Sn3As5 (space group R3m), P = 1 GPa by r2SCAN (remark: doubtful) → electronic DOS in a window of about ±0.2 eV centered on the Fermi energy 0.277 states/eV per atom
Mo4SSe7 (space group P3m1), under biaxial strain of -0.5% in the (0001) plane by PBE+D3(BJ) → theoretical Eg 0.60 eV
tetragonal hafnium dioxide by PBE → theoretical minimum direct band gap 4.968 eV; vs experiment: HfO2 (phase not stated): smallest direct gap 5.9 eV
cubic caesium lead bromide by CHGNet 0.3.0 (machine-learned potential) (remark: without LO-TO splitting) → highest Γ-point phonon frequency 97 cm^-1